When orthorhombic Y<sub>2</sub>Sc<sub>3</sub>Si<sub>4</sub> (#62) is calculated with DFT-LDA, the bulk modulus is 102 GPa.
When the trigonal Zr<sub>2</sub>CS<sub>2</sub>(0001) surface (#164) is calculated with r²SCAN, the work function is 6.36 eV.
We ran r2SCANh on triclinic Sr<sub>16</sub>Bi<sub>7</sub>PdPtSc<sub>7</sub>O<sub>48</sub> (#1) and found that its volume is 13.5 Å³ per atom.
When tetragonal SrGa<sub>4</sub> (#139) is calculated with r²SCAN, the density is 5.81 g/cm³, the cohesive energy is 3.11 eV/atom and the states at Fermi level is 0.185 per eV per atom.
We ran band alignment (HSE06, as a correction to r2SCAN) on the (0001) surface of GeNb2MoS6 (P6322) (against: TiO2) and found that its barrier for electrons from rutile TiO2 by HSE06 is 1.35 eV, its barrier for holes from rutile TiO2 by HSE06 is -3.69 eV and its limiting barrier from rutile TiO2 by HSE06 is -3.69 eV.
When W2O5 (P-1) is calculated with r²SCAN, the density is 9.14 g/cm³, the cohesive energy is 6.52 eV/atom and the states at Fermi level is 0.177 per eV per atom.
When tetragonal V<sub>5</sub>Ni<sub>2</sub>Ru (#123) is calculated with r²SCAN, the magnetic moment is 0.00 μB per atom.
We ran r²SCAN on orthorhombic Ni<sub>3</sub>In<sub>2</sub>Si<sub>3</sub>O<sub>12</sub> (#62) and found that its density is 4.99 g/cm³, its energy above competing phases is 31 meV/atom and its cohesive energy is 5.50 eV/atom.